First-principles data

Task: estimate the LAK ΔSCF on r2SCAN geometries result for an O atom (neighbours Ga at 1.88 Å (which has 4 O), Zn at 2.04 Å (4 O), In at 2.11 Å (5 O), Zn at 2.37 Å (4 O); 2.05 Å from the defect) at an O vacancy (charge +2; the missing O was bonded to 2 In and 2 Zn; nearest metals Zn at 2.1 Å, In at 2.3 Å, In at 2.4 Å, Zn at 2.6 Å and Ga at 3.2 Å) in amorphous InGaZnO4 (a-InGaZnO4) (remark: not checked against measurements; a learned potential made the glass; without the cell's charged background, about 0.2 eV higher per unit of positive charge).
Answer: ΔE_B(O 1s) with respect to the pristine-film O average 0.53 eV